LAK ΔSCF on r2SCAN geometries gives a Ga atom (neighbours O at 1.82, 1.84, 1.86 and 1.87 Å; nearest metal Zn at 2.98 Å; 1.94 Å from the defect) at an O vacancy (charge +2; the missing O was bonded to 1 In and 2 Ga; nearest metals Ga at 1.9 Å, Ga at 2.2 Å, In at 2.3 Å, Zn at 2.8 Å and Zn at 2.9 Å) in InGaZnO4 in the amorphous state (remark: not checked against measurements; a learned potential made the glass; without the cell's charged background, about 0.2 eV higher per unit of positive charge) a core-level Ga 2p binding-energy shift (relative to its element's mean in the defect-free film) of 0.15 eV.